r2SCAN+D3(BJ) gives Cl2 F4 Rb2 Zr1 (space group C2/m) (constrained to the Rb₂TiF₄Cl₂ lattice) a direction-averaged optical dielectric constant of 2.417 and an orientationally averaged refractive index in the long-wavelength limit of 1.555. DFT (PBEsol) predicts that As1 P3 Si2 Sr2 (space group C2) (remark: doubtful) has a direction-averaged optical dielectric constant of 10.50 and an orientationally averaged refractive index in the long-wavelength limit of 3.240.